| compound | space group | system | functional | remark | result |
|---|---|---|---|---|---|
| Y3Pd3InAl2 | No. 38 | (010)-oriented surface, outermost layer a half layer of YPdIn, subsurface Al | r2SCAN | - | surface formation energy 1.5 J/m^2 |
| hexagonal La2O3 | No. 164 | defect pair of a nitrogen atom occupying an oxygen lattice site and a strontium atom occupying a lanthanum lattice site (N(O)–Sr(La)) | HSE06 | the host may rearrange around N_O–Sr_La(+1) | transition level (1+/1-) above Ev 2.16 eV; transition level (1+/1-) below Ec 3.14 eV |
| TaVO5 | No. 62 | neutral vanadium-site vacancy (v(V)), V-rich | r2SCAN | - | energy of formation 12.6 eV |
| Mg6ZrO8 | Fm-3m | Co on Zr's site | HSE06 | The perfect crystal gains by a distortion that a defect or a carrier set off in another calculation, so it is probably unstable at 0 K, and these numbers are for the undistorted form | donor level (1+/0) above Ev 0.34 eV; donor level (1+/0) below Ec 5.88 eV; acceptor level (0/1-) above Ev 2.02 eV; acceptor level (0/1-) below Ec 4.19 eV; double acceptor level (1-/2-) above Ev 4.44 eV; double acceptor level (1-/2-) below Ec 1.77 eV |
| ScTiSbO6 | No. 163 | silicon atom occupying an antimony lattice site (Si(Sb)) | r²SCAN with HSE06 band edges | - | zero-phonon energy for electron capture at a centre of charge 0 3.26 eV; reorganization energy for electron capture by the q = 0 defect 1.24 eV; ⟨ħω⟩ (e⁻ capture, initial q = 0) 59 meV; lower bound on the electron–phonon coupling strength (Huang–Rhys S) for electron capture at defect charge 0 20.9; classical nonradiative multiphonon (NMP) barrier for electron capture in charge state 0 0.82 eV; photoluminescence peak energy for radiative recombination of a conduction-band electron with the defect in charge state 0 2.02 eV |
| TlTmS2 | No. 166 | (0001)-oriented surface, outermost layer a half layer of Tl, subsurface S, from the bulk band edges | r²SCAN+rVV10 | 4f levels left out | electron affinity (EA) 2.4 eV |
| HfSe2.25S0.75 | No. 11 | random substitutional alloy | r²SCAN+rVV10 | - | V/N 23 Å3/atom |
| Na6CdCl8 | Fm-3m | Cl vacancy, site 24e at 0.24 0 0 | r²SCAN with HSE06 band edges | further charges may be stable | transition level (1+/1-) above Ev 4.06 eV; transition level (1+/1-) below Ec 1.53 eV |
| BaP2 | No. 14 | (10-1)-oriented surface, outermost layer Ba, subsurface P, from the bulk band edges | r²SCAN+rVV10 | - | VBM depth below vacuum 3.9 eV |
| orthorhombic BaF2 | Pnma | O on F's site, site 4c at 0.36 0.25 0.43 | HSE06 | - | double donor level (2+/1+) above Ev 1.21 eV; double donor level (2+/1+) below Ec 7.91 eV; donor level (1+/0) above Ev 1.80 eV; donor level (1+/0) below Ec 7.32 eV; acceptor level (0/1-) above Ev 4.22 eV; acceptor level (0/1-) below Ec 4.90 eV |
| Pd5AgP | No. 123 | (100)-oriented surface, outermost layer Pd3P, subsurface Pd2Ag | r2SCAN | - | workfunction 4.9 eV |
| BaAg2VSe3S | No. 1 | (100)-oriented surface, outermost layer Se, subsurface Ag | r²SCAN+rVV10 | - | workfunction 5.2 eV |
| Ba2TiSi2O8 | P4bm | neutral Ba vacancy, Ba-rich | r2SCAN | - | net magnetic moment change Δμ 0.0 μB |
| MgIr3Ga2 | No. 123 | (103)-oriented surface, outermost layer MgIr3Ga2, subsurface MgIr3Ga2 | r2SCAN | - | workfunction 4.8 eV |
| Ge(SO3)2 | No. 14 | (010)-oriented surface, outermost layer O, subsurface O, S, O and Ge, from the bulk band edges | r2SCAN | - | VBM depth below vacuum 9.9 eV |
| B4 ZnO | - | defect pair of a chlorine atom occupying an oxygen lattice site and an oxygen-site vacancy (Cl(O)–V(O)) | r2SCAN | - | E_bind (Cl(O) (q = +1) + V(O) (q = +2) ⇌ (Cl(O)-V(O)) (q = +3), positive means attraction) -0.74 eV; E_bind (Cl(O) (q = +1) + V(O) (q = 0) ⇌ (Cl(O)-V(O)) (q = +1), positive means attraction) 0.10 eV |
| baddeleyite-type HfO2 | - | defect pair of a lutetium atom occupying a hafnium lattice site and a strontium atom occupying a hafnium lattice site (Lu(Hf)–Sr(Hf)) | PBE0 | the host may rearrange around Lu_Hf–Sr_Hf(+2); the host may rearrange around Lu_Hf–Sr_Hf(0) | transition level (2+/0) above Ev 0.55 eV |
| In2Te2Se | Cc | Te vacancy, site 4a at 0.15 0.28 0.9 | HSE06 | further charges may be stable | transition level (2+/0) above Ev 0.52 eV; transition level (2+/0) below Ec 1.17 eV; transition level (0/2-) above Ev 1.26 eV; transition level (0/2-) below Ec 0.43 eV |
| wurtzite GaN | No. 186 | defect pair of an oxygen atom occupying a nitrogen lattice site and the nitrogen self-interstitial (O(N)–N(i)) | HSE06 | - | E_bind (Fermi level in the middle of the gap, positive means attraction) 0.00 eV; E_bind (neutral pair from neutral constituents, positive means attraction) 1.99 eV |
| DyAsTe | No. 62 | (001)-oriented surface, outermost layer Dy, subsurface Te | r2SCAN | 4f levels left out | bulk CBM minus lowest unoccupied surface-state energy 0.13 eV; mean tensile surface stress (τ11 + τ22)/2 0.1 N/m |
| P2N6H10S | P21/c | N vacancy | HSE06 | further charges may be stable | transition level (1+/1-) above Ev 2.75 eV; transition level (1+/1-) below Ec 2.90 eV |
| pyrochlore-type La2Zr2O7 | - | magnesium atom occupying a lanthanum lattice site (Mg(La)) | r²SCAN with HSE06 band edges | further charges may be stable | zero-phonon energy for electron capture at a centre of charge 0 4.78 eV; reorganization energy for electron capture by the q = 0 defect 1.26 eV; ⟨ħω⟩ (e⁻ capture, initial q = 0) 51 meV; lower bound on the electron–phonon coupling strength (Huang–Rhys S) for electron capture at defect charge 0 24.9; classical nonradiative multiphonon (NMP) barrier for electron capture in charge state 0 2.44 eV; photoluminescence peak energy for radiative recombination of a conduction-band electron with the defect in charge state 0 3.52 eV |
| YAgSn2S4 | No. 10 | (10-1)-oriented surface, outermost layer a half layer of AgSn, subsurface S | r2SCAN | - | calculated Eg(surface) 0.77 eV |
| KAsF6 | No. 166 | sulfur atom occupying a fluorine lattice site (S(F)) | r²SCAN with HSE06 band edges | further charges may be stable | acceptor level (0/1-) above Ev 5.77 eV; acceptor level (0/1-) below Ec 2.19 eV |
| La2Pd3Al5 | No. 72 | (110)-oriented surface, outermost layer La, subsurface Pd and, on the other side, outermost layer PdAl, subsurface 2 Al | r2SCAN | - | average surface formation energy 1.37 J/m^2; directionally averaged mean tensile surface stress f 0.9 N/m |
| Mo0.95Pt0.05S2 | R3m | random alloy | r²SCAN+rVV10 | - | mean absolute spin magnetic moment within Mo atomic spheres 0.06 μB |
| Co2TiGa | No. 225 | (111)-oriented surface, outermost layer Ti, subsurface Co | r2SCAN | - | workfunction 3.1 eV |
| Zn2TeSe | No. 8 | (010)-oriented surface, outermost layer Zn2TeSe, subsurface Zn2TeSe | r²SCAN+rVV10 | - | mean tensile surface stress (τ11 + τ22)/2 0.3 N/m |
| YBiO3 | No. 161 | nitrogen atom occupying an oxygen lattice site (N(O)), growth conditions most conducive to defect formation | r²SCAN with HSE06 band edges | further charges may be stable | defect formation energy ΔHD,q (q = +3, EF = EV) 0.25 eV; defect formation energy ΔHD,q (q = +2, EF = EV) 1.45 eV; defect formation energy ΔHD,q (q = +1, EF = EV) 2.43 eV; defect formation energy ΔHD,q (q = 0, EF = EV) 3.70 eV; defect formation energy ΔHD,q (q = -1, EF = EV) 5.00 eV |
| perovskite CaZrS3 | Pnma | interstitial S | r²SCAN with HSE06 band edges | - | triple donor level (3+/2+) above Ev 0.17 eV; triple donor level (3+/2+) below Ec 1.86 eV; transition level (2+/0) above Ev 0.58 eV; transition level (2+/0) below Ec 1.45 eV; transition level (0/2-) above Ev 1.93 eV; transition level (0/2-) below Ec 0.09 eV |
| bismuthinite (Bi2S3) | No. 62 | magnesium atom occupying a bismuth lattice site (Mg(Bi)), 4c site at fractional coordinates (0.34, 0.25, 0.97), growth optimized for forming this defect | r²SCAN+rVV10 with HSE06 band edges | - | defect formation energy at mid-gap 0.87 eV |
| Cd2TeSe | No. 160 | (11-20)-oriented surface, outermost layer Cd2TeSe, subsurface Cd2TeSe, from the bulk band edges | HSE06 | - | VBM depth below vacuum 5.7 eV |